Computed values

Calculations on disilazane adsorbed on bare Cu(111) (coverage 1.14 per nm², intact) with rev-vdW-DF2 yield a shortest bond from adsorbate Si to surface Cu of 2.40 Å.